Simulation summary

When SC16 gallium(III) arsenide is calculated with r2SCAN, the modulus of rigidity (G) is 52 GPa and the elastic modulus is 124 GPa. Experiment gives GaAs (F-43m) a shear modulus of 46.6 GPa and a Young's modulus of 124 GPa.
We ran r2SCAN+rVV10 on Cu₂Ca₃Ge₃O₁₂ (No. 230) and found that its modulus of rigidity (G) is 76 GPa and its elastic modulus is 194 GPa.
We ran r2SCAN on Ca2Bi (I4/mmm) and found that its modulus of rigidity (G) is 27 GPa and its elastic modulus is 64 GPa.
When TiNiSi-type LaPtSn (Pnma) is calculated with r2SCAN, the modulus of rigidity (G) is 37 GPa and the elastic modulus is 99 GPa.